Q: What does r2SCAN give for CoFeRh$_{2}$ (P4/mmm, no. 123)?
A: The rigidity modulus is 93.0 GPa, the elastic modulus (E) is 244 GPa, the Poisson ratio is 0.31, the volumetric mass density is 10.1 g/cm3, the hydrostatic bulk modulus is 215 GPa and the universal anisotropy index A^U is 1.2.

Task: estimate the r2SCAN+rVV10 shifted to the HSE06 gap result for LiTl3O2 (C2/m).
Answer: refractive index (589 nm, 42° from c) 3.24, refractive index n along [010] at λ = 589 nm 3.41 and index of refraction at 23° to the a-axis for a wavelength of 589 nm 4.32

Q: What does HSE06 give for B$_{2}$BaO$_{6}$Pu (R$\bar{3}$, no. 148)?
A: The theoretical band gap is 2.90 eV.

Task: estimate the HSE06 result for C17H12BrClN2O (P-1).
Answer: theoretical band gap 3.49 eV